{"compound": "IGZO", "space_group": "P2/m, #10", "system": "O self-interstitial (O_i), Ga/Zn row ordering, q = 0, point group C1, approximately Cs", "method": "DFT (r2SCAN)", "oxygen–oxygen bond distance in the defect centre [Å]": 1.447, "net spin magnetic moment [μ_B]": 0}
{"compound": "OH-terminated amorphous SiO2 (4.1 OH nm⁻²)", "system": "C atom (in a molecule with no bond to the surface; bonded to 2 C and S) of intact adsorbed PhSH, areal coverage of 0.69 per square nanometer", "method": "HSE06 ΔSCF on r²SCAN+rVV10 geometries", "remark": "its lab check passed, but had no case like this; one small patch, and a learned potential made the glass; the surface is metastable, as it has a lower form", "binding energy Eb of the carbon 1s level with respect to the vacuum level of the surface without adsorbates (calibrated to one measured line) [eV]": 290.64}